Co2O3 (space group R-3c) by hybrid DFT (HSE06) → theoretical VBM–CBM gap 3.64 eV [observed: Co2O3 (phase not stated): band gap = 1.8 eV (approximate value)]
quartz-type BPO₄ (space group P3₁21, no. 152) by evGW0 → theoretical VBM–CBM gap 11.42 eV
inverse spinel NiCo₂O₄ (space group Imma, no. 74) by DFT (r2SCAN) → volume per atom 9.4 A^3/atom
NaNbO3 (space group P2/m) by DFT (PBE) → formation energy per atom -2.44 eV/atom [observed: NaNbO3 (Pbcm): formation enthalpy = -1315.9 kJ/mol (298 K)]